Simulation summary

| Crystal | Space group | Method | Result |
|---|---|---|---|
| CsZnAsTe3 | P21/m | r²SCAN+rVV10 | absolute value of the nuclear quadrupole coupling constant of zinc 2.77 MHz; maximum zinc nuclear quadrupole resonance (NQR) frequency 0.801 MHz; EFG V_zz (As) -5.98 ×10²¹ V/m²; η of the EFG at As 0.25; absolute value of the nuclear quadrupole coupling constant of arsenic 45.0 MHz; maximum arsenic nuclear quadrupole resonance (NQR) frequency 22.7 MHz |
| BaAg₈As₄ | I4/m | r2SCAN | absolute value of the nuclear quadrupole coupling constant of arsenic 42.7 MHz; maximum arsenic nuclear quadrupole resonance (NQR) frequency 21.6 MHz |
| CeCr(AsO4)2 | P-3 | r²SCAN+U | absolute value of the nuclear quadrupole coupling constant of arsenic 21.8 MHz; maximum arsenic nuclear quadrupole resonance (NQR) frequency 10.9 MHz |
| Cu₆MnTaS₈ | P-4m2 | r2SCAN | absolute value of the nuclear quadrupole coupling constant of tantalum 91.1 MHz; maximum tantalum nuclear quadrupole resonance (NQR) frequency 19.5 MHz |
| Ni7GaSb2As2 | I4/mmm | r2SCAN | absolute value of the nuclear quadrupole coupling constant of antimony 50.4 MHz; maximum antimony nuclear quadrupole resonance (NQR) frequency 15.1 MHz; EFG V_zz (As) -8.57 ×10²¹ V/m²; η of the EFG at As 0.00; absolute value of the nuclear quadrupole coupling constant of arsenic 64.5 MHz; maximum arsenic nuclear quadrupole resonance (NQR) frequency 32.2 MHz |
| K2CrH2F8 | P21/c | r²SCAN+U | absolute value of the nuclear quadrupole coupling constant of chromium 27.4 MHz; maximum chromium nuclear quadrupole resonance (NQR) frequency 13.7 MHz; EFG V_zz (H) 2.75 ×10²¹ V/m²; η of the EFG at H 0.02; absolute value of the nuclear quadrupole coupling constant of hydrogen 0.190 MHz; maximum hydrogen nuclear quadrupole resonance (NQR) frequency 0.143 MHz |
| hexagonal perovskite BaVS₃ | - | r2SCAN | absolute value of the nuclear quadrupole coupling constant of vanadium 1.45 MHz; maximum vanadium nuclear quadrupole resonance (NQR) frequency 0.311 MHz; EFG V_zz (S) -2.98 ×10²¹ V/m²; η of the EFG at S 0.24; absolute value of the nuclear quadrupole coupling constant of sulfur 5.00 MHz; maximum sulfur nuclear quadrupole resonance (NQR) frequency 2.52 MHz |
| TiNi2Ir | P4/mmm | r2SCAN | absolute value of the nuclear quadrupole coupling constant of nickel 7.84 MHz; maximum nickel nuclear quadrupole resonance (NQR) frequency 4.44 MHz |